Calculated properties

1. hexagonal Ti3Pt (P63/mmc): HSE06 lowest optical phonon frequency at Γ (imaginary shown as negative) -123.4 cm-1
2. tetragonal LaCu2Zn2 (I4/mmm), +3% isotropic strain within the (110) plane: r2SCAN density of states within about 0.2 eV of the Fermi energy 0.581 states/eV per atom, total energy per atom referenced to zero strain 2.967 meV per atom, mean in-plane normal stress in the tension-positive convention 1.261 GPa
3. rhombohedral CoAgCu3 (R3m): HSE06 formation enthalpy 0.10 eV/atom
4. tetragonal NaYW2O8 (I-4): HSE06 mass per unit volume 6.601 g/cm3, mean nearest-neighbour (NN) spacing 1.888 angstrom, unit-cell parameter a 5.213 angstrom, c 11.25 angstrom, mean Y-site bond distance (CN = 8) 2.386 angstrom